r2SCAN+rVV10 run on AgAlP₂S₆ in #5 finished: rms displacement along one axis at 0 K (Ag) = 0.058 Å, rms displacement along one axis at 0 K (Al) = 0.056 Å, rms displacement along one axis at 0 K (P) = 0.046 Å, rms displacement along one axis at 0 K (S) = 0.053 Å
r2SCAN with HSE06 band edges run on BiO₆VZn₂ in #2, vanadium-site Si (Si(V)), optimal growth conditions for forming the defect (remark: further charges may be stable) finished: formation energy with Fermi level in mid gap = 0.57 eV
DFT-r2SCAN run on AuCa₂Ir in #123 finished: field gradient Vzz (Ir) = 13.6 ×10²¹ V/m², field gradient's asymmetry (Ir) = 0.00
r2SCAN + spin-orbit coupling run on Fe₉HfTa₂ in #166 finished: orbital moments (spins along a, Hf) = -0.034 μB, orbital moments (spins along a, Ta) = -0.032 μB